Computed values

When Mo2IrB2 (P4/mbm) (wavelength: 633, thickness: 10) is calculated with PBEsol, from the optical spectrum, the free-carrier plasma energy is 3.76 eV. We ran DFT-r2SCAN on K2BeTiO4 (P21) and found that its theoretical density is 2.96 g cm⁻³ and its atomisation energy per atom is 5.39 eV/atom. We ran rev-vdW-DF2 on Ga2IBr4Cl3 (P2) and found that its atomic volume is 35.2 Å³ per atom. When Th2N2Te (I4/mmm) is calculated with DFT-HSE06, the theoretical bandgap is 2.35 eV. When NaCa2Pt2 (Immm) is calculated with DFT-r2SCAN, the formation enthalpy is -0.72 eV/atom. When BaAgO2 (P42/mmc) is calculated with r2SCAN, for the best-conducting or the mean polarisation, the lowest plasmon excitation energy (polarization-averaged or polarized along the best-conducting direction) is 19.96 eV. We ran DFT-r2SCAN on YNbCo2Ge4 (Immm) and found that its atomic volume is 16.0 Å³ per atom. We ran r2SCAN, harmonic on LiMgIn2 (I4/mmm) and found that its r2SCAN frequency of the lowest optical mode at Γ (negative values denote imaginary frequencies) is 86 cm^-1, its r2SCAN wavenumber of the highest optical mode at Γ excluding the non-analytical term is 276 cm^-1, its lowest r2SCAN phonon frequency at zone-boundary points q = G/2 (negative if imaginary) is 58 cm^-1, its largest-magnitude imaginary frequency in the r2SCAN phonon spectrum (shown as negative, 0 if none) is 0 cm^-1, its ω_max (r2SCAN) is 282 cm^-1 and its r²SCAN mean phonon frequency is 150 cm^-1. We ran r2SCAN+rVV10 on Rb6HCl3 (P3m1) and found that its formation enthalpy is -1.39 eV/atom. When TiTa8 (I4/mmm) is calculated with DFT-r2SCAN, the atomic volume is 17.9 Å³ per atom. We ran DFT-r2SCAN on TlNi2S3 (R-3m) and found that its atomic volume is 19.5 Å³ per atom. We ran rev-vdW-DF2 on LiCa2SbTe4 (I4/mmm) and found that its net magnetization is 0.00 μB per atom.